| compound | symmetry | system | method | remark | WF [eV] |
|---|---|---|---|---|---|
| trigonal Pt3Se4Te2 | P3m1 | 2D sheet, 1-layer | DFT-r2SCAN | doubtful | 4.9 |